Computed values

With r2SCAN meta-GGA, we obtain for a rhombohedral Co3NiAlSi3(01-12) slab in R3 (nonmagnetic calculation) a surface energy per unit area of 2.23 J/m².
Calculations on a hexagonal ScHfFe6(10-11) slab in P-6m2 with r2SCAN meta-GGA yield a surface energy per unit area of 2.28 J/m².
Calculations on a tetragonal Cu3AsTe4(102) slab in I-42m with r2SCAN+rVV10 yield a surface energy per unit area of 0.44 J/m².
With r2SCAN meta-GGA, we obtain for a cubic K3BaNb4O12(211) slab in Im-3m a surface energy per unit area of 1.01 J/m².
Calculations on a monoclinic Rb2PbSn(100) slab in C2/c with r2SCAN+rVV10 yield a surface energy per unit area of 0.20 J/m².
Calculations on the (10-11) surface of U2Ir3Zn in P63/mmc with r2SCAN meta-GGA yield a surface energy per unit area of 1.77 J/m².
Calculations on the (071) surface of Mn2Fe2AlB4 in Immm with DFT (PBEsol) yield a surface energy per unit area of 2.70 J/m².
With r2SCAN meta-GGA, we obtain for the (111) surface of InVO4 in Pnc2 a surface energy per unit area of 1.02 J/m².
Calculations on a hexagonal La2Re3O9(10-10) slab in P63/m with r2SCAN meta-GGA (remark: perhaps lowered by a distortion) yield a surface energy per unit area of 1.26 J/m².
With r2SCAN meta-GGA, we obtain for the (100) surface of Ba2LaRuNb4O15 in P4/mbm a surface energy per unit area of 1.05 J/m².
With r2SCAN meta-GGA, we obtain for the (10-14) surface of ZnTiN2 in R-3m a surface energy per unit area of 1.01 J/m².
Calculations on the (11-23) surface of In3SnGeBiAs2 in R3m with r2SCAN meta-GGA yield a surface energy per unit area of 0.54 J/m².
With r2SCAN meta-GGA, we obtain for a trigonal MgRu2O6(0001) slab in P-31m (remark: may be polar) a surface energy per unit area of 1.07 J/m².
With r2SCAN+rVV10, we obtain for an orthorhombic NaHgAs(010) slab in Fddd (remark: may be polar) a surface energy per unit area of 0.91 J/m².
Calculations on an orthorhombic CaSiO3(031) slab in Imma with r2SCAN meta-GGA yield a surface energy per unit area of 1.12 J/m².
Calculations on an orthorhombic FeNi2(001) slab in Cmmm with r2SCAN meta-GGA yield a surface energy per unit area of 2.59 J/m².
With r2SCAN meta-GGA, we obtain for a cubic YBe4Al(211) slab in F-43m (remark: perhaps lowered by a distortion) a surface energy per unit area of 0.90 J/m².
With r2SCAN+U, we obtain for a monoclinic LiFeP2O7(100) slab in P21 a surface energy per unit area of 0.61 J/m².
Calculations on an orthorhombic Li2O(011) slab in Pnma with r2SCAN meta-GGA yield a surface energy per unit area of 0.83 J/m².
With r2SCAN meta-GGA, we obtain for the (001) surface of W3Te in P4/nmm a surface energy per unit area of 0.06 J/m².
With r2SCAN meta-GGA, we obtain for a tetragonal Fe3Ni(111) slab in P4/mmm a surface energy per unit area of 2.32 J/m².
With r2SCAN meta-GGA, we obtain for the (100) surface of Nb4P3 in I-43d a surface energy per unit area of 1.62 J/m².
Calculations on a trigonal Ca2MnAlSi2(10-12) slab in P-3m1 with r2SCAN meta-GGA yield a surface energy per unit area of 0.67 J/m².
With r2SCAN meta-GGA, we obtain for a tetragonal RuB4(210) slab in P42/nmc a surface energy per unit area of 2.13 J/m².